formula, symmetry, method, remark, ΔEf [eV per atom]
AgRbF6, R-3, HSE06, -, -1.26
YAgPo2, Fd-3m, r2SCAN, -, -0.79
PdCaAs, P-6m2, PBEsol, -, -0.96
ZrRuSi4C6, Pmm2, HSE06, doubtful: it includes the strain energy of another functional's geometry, 0.01